Computed values

| Compound | Symmetry | System | Functional | Result |
|---|---|---|---|---|
| rhombohedral ZnGaInO4 | R3m | P = 10 GPa | PET-OMAD-S (machine-learned potential) | volume 11 Å³/atom |
| rhombohedral Ga5InB2Sb8 | R3m | -3% [11-20] uniaxial strain, lateral dimensions fixed | MACE-MPA-0+D3(BJ) (machine-learned potential) | lowest optical phonon at the zone centre (negative if imaginary) 19.54 cm⁻¹ |